Calculated properties

Compound	Space group	Case	Functional	Remark	Result
LaYNi2Ge4	Amm2	(001) in-plane biaxial strain of +0.75%	PBEsol	-	N(E) within ~0.2 eV of EF 0.445 states/eV per atom; strain energy 0.830 meV per atom; average in-plane stress (σxx + σyy)/2 (tensile > 0) 1.050 GPa
3R-Lu2CCl2	-	uniaxial [1-100] strain of -1%	r²SCAN	doubtful	CBM effective mass 0.49 m0
HfSeH2	R3m	-	HSE06	-	calculated bandgap 1.1 eV
Pt4Au2Ag3	C2/m	-	PBEsol	doubtful	N(E) within ~0.2 eV of EF 0.563 states/eV per atom